{"compound": "pristine copper (111) substrate", "system": "surface Cu atom (bonded to H and 9 Cu; 0.1 Å above the adsorbate-free surface's top heavy atom) beside intact adsorbed SiHMe3, at a coverage of 1.14/nm²", "method": "r2SCAN+rVV10", "Cu–H bond length [Å]": 1.69, "length of the shortest copper–copper bond [Å]": 2.52, "maximum bond distance r_max(Cu–Cu) [Å]": 2.54}